{"compound": "amorphous InGaZnO4 of low density (4.75 g/cm³)", "system": "O atom (bonded to 2 In and 1 Ga at 1.85 to 2.30 Å), defect-free, quenched sample 3", "method": "LAK on r²SCAN geometries", "remark": "such values missed their lab check; a learned potential made the glass", "C_Q(¹⁷O) [MHz]": 4.49}